Simulation summary

| crystal | symmetry | case | method | remark | highest phonon wavenumber at q = 0 (without LO–TO splitting) [1/cm] |
|---|---|---|---|---|---|
| Ga3AlPSb3 | R3m, #160 | - | DFT (r2SCAN) | without LO-TO splitting | 422 |
| AgBSe2 | I-42d, #122 | - | DFT (r2SCAN) | without LO-TO splitting | 578 |
| LuCuSe2 | C2/m, #12 | - | PET-OMAD-S (machine-learned potential) | without LO-TO splitting | 204 |
| CsZn2 | Imma | on the lattice of CsHg2 | PET-OMat-S (machine-learned potential) | doubtful: it relaxed to a cell whose proportions differ from the given one's by over 8%; without LO-TO splitting | 111 |
| Co2NiAl3 | P4/mmm | - | DFT (r2SCAN) | without LO-TO splitting | 403 |
| HfSnPtSe6 | R3, #146 | +2.4% equibiaxial strain in (0001), other strain components zero | r2SCAN+D3(BJ) | without LO-TO splitting | 220 |
| Sr2ScAlO6 | Fm-3m | - | PET-OMAD-S (machine-learned potential) | without LO-TO splitting | 738 |
| tungsten dichloride dioxide | Cmcm, #63 | - | rVV10 | without LO-TO splitting | 752 |